First-principles data

Q: What does r2SCAN meta-GGA give for MnFe5Ge3 (space group #162)?
A: The bulk modulus B0 is 122 GPa.

Task: estimate the r2SCAN meta-GGA result for LuTiSi (space group #129).
Answer: ΔEf -0.73 eV per atom